rev-vdW-DF2 predicts that the reaction Rh(EtCp)(cod)* → Rh(EtCp)* + cod* on Rh(111) precovered with 10.2 H per nm² (1.57 nm² cell, cod: 1,5-cyclooctadiene) (remark: this method missed its lab check on clean surfaces' barriers; any barrier to entering the layer is left out; DFT didn't follow the whole path) has a transition-state energy referenced to the vapor-phase reactant of 0.09 eV.